Formula	Space group	System	Theory	Remark	Highest zone-center phonon [cm⁻¹]
CuAlTe2	R3m	+4.5% uniaxial strain along [1-100]	PET-OMAD-S (machine-learned potential)	without LO-TO splitting	359